Computed values

| Crystal | System | Functional | Remark | Fermi level above the amorphous InGa3Zn2O8 VBM at which charge states +3 and +2 have equal formation energy [eV] |
|---|---|---|---|---|
| vacant O site with 2 N occupying 2 adjacent O sites, near the amorphous HfO2/amorphous InGa3Zn2O8 interface | 0.2 angstroms inside the HfO2 (amorphous) from interface 1 | HSE06 | one site in one model; the glass itself may hold the carrier; includes a wider rearrangement of the stack; the defect moves or rebonds away from this site; this method missed its lab check | 2.63 |